Q: What does r2SCAN+rVV10 give for ordered In₀.₅Al₀.₅Sb (I-42d)?
A: The √⟨u²⟩ per Cartesian component for In at 0 K is 0.043 angstrom, the √⟨u²⟩ per Cartesian component for Al at 0 K is 0.055 angstrom and the √⟨u²⟩ per Cartesian component for Sb at 0 K is 0.040 angstrom.

Task: estimate the r2SCAN+rVV10 result for CsSmZnTe₃ (Cmcm).
Answer: √⟨u²⟩ per Cartesian component for Cs at 0 K 0.051 angstrom, √⟨u²⟩ per Cartesian component for Sm at 0 K 0.040 angstrom, √⟨u²⟩ per Cartesian component for Zn at 0 K 0.052 angstrom and √⟨u²⟩ per Cartesian component for Te at 0 K 0.041 angstrom

Q: What does r2SCAN give for Ca₂LuRuO₆ (P2₁/c)?
A: The √⟨u²⟩ per Cartesian component for Ca at 0 K is 0.049 angstrom, the √⟨u²⟩ per Cartesian component for Lu at 0 K is 0.029 angstrom, the √⟨u²⟩ per Cartesian component for Ru at 0 K is 0.029 angstrom and the √⟨u²⟩ per Cartesian component for O at 0 K is 0.057 angstrom.

Task: estimate the r2SCAN result for Ag₇In (Fm-3m).
Answer: √⟨u²⟩ per Cartesian component for Ag at 0 K 0.042 angstrom and √⟨u²⟩ per Cartesian component for In at 0 K 0.040 angstrom

Task: estimate the r2SCAN result for HfRuIrAl (F-43m).
Answer: √⟨u²⟩ per Cartesian component for Hf at 0 K 0.026 angstrom, √⟨u²⟩ per Cartesian component for Ru at 0 K 0.030 angstrom, √⟨u²⟩ per Cartesian component for Ir at 0 K 0.026 angstrom and √⟨u²⟩ per Cartesian component for Al at 0 K 0.048 angstrom

Task: estimate the r2SCAN result for Li₂CeN₂ (P-3m1).
Answer: √⟨u²⟩ per Cartesian component for Li at 0 K 0.085 angstrom, √⟨u²⟩ per Cartesian component for Ce at 0 K 0.031 angstrom and √⟨u²⟩ per Cartesian component for N at 0 K 0.061 angstrom

Task: estimate the r2SCAN result for gallium phosphite (P6₃/m).
Answer: √⟨u²⟩ per Cartesian component for Ga at 0 K 0.041 angstrom, √⟨u²⟩ per Cartesian component for H at 0 K 0.129 angstrom, √⟨u²⟩ per Cartesian component for P at 0 K 0.043 angstrom and √⟨u²⟩ per Cartesian component for O at 0 K 0.061 angstrom

Q: What does r2SCAN give for Ag2AlF5 (Immm)?
A: The √⟨u²⟩ per Cartesian component for Ag at 0 K is 0.046 angstrom, the √⟨u²⟩ per Cartesian component for Al at 0 K is 0.046 angstrom and the √⟨u²⟩ per Cartesian component for F at 0 K is 0.066 angstrom.